{"formula": "4H-SiC (P63mc) with Mn on 2.78% of the Si sites (1.3×10²¹ cm⁻³)", "case": "periodic array of neutral dopants, site beside 4 C (quasi-cubic), at the undoped r2SCAN lattice, site symmetry 3m, no spin-orbit coupling", "xc": "TASK on r²SCAN geometries", "remark": "not checked against measurements; another form is close in energy, and other methods may prefer it", "calculated average energy of the lowest in-gap majority-spin Mn d state, referenced to the valence band maximum [eV]": 1.23, "calculated bottom of the lowest majority-spin Mn d level in the gap (above the valence band edge) [eV]": 0.78, "calculated top of the lowest majority-spin Mn-d gap state relative to the VBM [eV]": 1.64, "filling of the lowest majority-spin Mn d level in the gap [%]": 52, "share on Mn of the lowest majority-spin Mn d level in the gap [%]": 46}